Computed values

[DFT-r2SCAN] 3R-CaGe2 in R-3m: reflectance (450 nm) = 53 %, reflectance (550 nm) = 47 %, reflectance (633 nm) = 45 %, reflectance (650 nm) = 44 %